Computed values

Formula & Symmetry & Case & Theory & Result \\
\hline
Na$_{3}$BiCo$_{2}$W$_{2}$O$_{12}$ & P1 & - & r²SCAN+U & mean atomic volume 11.6 Å³/atom \\
Sc$_{2}$Pd$_{2}$In & P4/mbm & temperature: 1200 & PET-MAD & difference between the highest and lowest coefficients of linear thermal expansion along the lattice axes over 300–1200 K, from molecular dynamics with a universal machine-learning interatomic potential 12.8 ×10⁻⁶ K⁻¹ \\
Gd$_{2}$RhIr & Fm$\bar{3}$m & - & r2SCAN & mean atomic volume 20.5 Å³/atom \\
Mn$_{2}$CrTaO$_{6}$ & R3 & - & PBE+U & ρ$_{calc}$ 6.24 g/cc \\